Calculated properties

| formula | space group | method | result |
|---|---|---|---|
| tetragonal Sr2MgZn4Ge3 | P-4m2, tetragonal | r²SCAN | Zn–Ge nearest-neighbor distance 2.51 Å; Mg–Zn nearest-neighbor distance 2.67 Å; Sr–Ge nearest-neighbor distance 3.26 Å |
| Eu-123 (Ba2EuCu3O7) | - | r²SCAN | Cu–O nearest-neighbor distance 1.85 Å; Eu–O nearest-neighbor distance 2.42 Å; Ba–O nearest-neighbor distance 2.74 Å |
| tetragonal NiPdAl2 | P4/mmm, tetragonal | r²SCAN | Ni–Al nearest-neighbor distance 2.57 Å; Pd–Al nearest-neighbor distance 2.57 Å |
| tetragonal GdMnSi | P4/nmm, tetragonal | r²SCAN | Mn–Si nearest-neighbor distance 2.55 Å; Gd–Si nearest-neighbor distance 3.00 Å |
| orthorhombic Ca3Ni3Ga | Cmcm, orthorhombic | r²SCAN | Ni–Ni nearest-neighbor distance 2.40 Å; Ni–Ga nearest-neighbor distance 2.43 Å; Ca–Ni nearest-neighbor distance 2.79 Å |
| orthorhombic DyNiGe | Pnma, orthorhombic | r²SCAN | Ni–Ge nearest-neighbor distance 2.43 Å; Dy–Ni nearest-neighbor distance 2.89 Å |
| Sr3Ca | P4/mmm | r²SCAN | Sr–Ca nearest-neighbor distance 4.11 Å; Sr–Sr nearest-neighbor distance 4.23 Å |
| monoclinic Sr3HfV2O9 | C2, monoclinic | r2SCAN+U | V–O nearest-neighbor distance 1.82 Å; Hf–O nearest-neighbor distance 2.03 Å; Sr–O nearest-neighbor distance 2.66 Å |
| orthorhombic ScNbIr2Bi2 | Pmn21, orthorhombic | r²SCAN | Nb–Ir nearest-neighbor distance 2.56 Å; Ir–Bi nearest-neighbor distance 2.72 Å; Sc–Ir nearest-neighbor distance 2.79 Å |
| Hf2IrCu | Fm-3m | r²SCAN | Hf–Cu nearest-neighbor distance 2.81 Å; Hf–Ir nearest-neighbor distance 2.81 Å |
| monoclinic Rb3Bi2NpSe6 | C2/m, monoclinic | r2SCAN+rVV10 | Np–Se nearest-neighbor distance 2.96 Å; Bi–Se nearest-neighbor distance 2.97 Å; Rb–Se nearest-neighbor distance 3.41 Å |
| tetragonal Mg3PdAu2 | P4/mmm, tetragonal | r²SCAN | Mg–Pd nearest-neighbor distance 2.75 Å; Mg–Au nearest-neighbor distance 2.82 Å |